{"compound": "Hf5Ge3", "space_group": "P6_3/mcm, no. 193", "method": "r²SCAN+rVV10", "work of adhesion to MgO(001) by r2SCAN+rVV10 [J/m²]": 0.97}
{"compound": "BaAg2In5", "space_group": "Immm", "system": "partner: MgO(001), face: (1 0 3)", "method": "r²SCAN+rVV10", "work of adhesion to MgO(001) by r2SCAN+rVV10 [J/m²]": 0.55, "wetting ratio with MgO(001) by r2SCAN+rVV10": 0.42, "energy of the interface with MgO(001) by r2SCAN+rVV10 [J/m²]": 1.37}
{"compound": "MoPt2-type VPt2", "space_group": "Immm", "method": "r²SCAN+rVV10", "work of adhesion to MgO(001) by r2SCAN+rVV10 [J/m²]": 0.93, "energy of the interface with MgO(001) by r2SCAN+rVV10 [J/m²]": 2.95, "wetting ratio with MgO(001) by r2SCAN+rVV10": 0.18}
{"compound": "Y3Cu4Si4", "space_group": "Immm, no. 71", "method": "r²SCAN+rVV10", "work of adhesion to MgO(001) by r2SCAN+rVV10 [J/m²]": 0.86, "wetting ratio with MgO(001) by r2SCAN+rVV10": 0.23}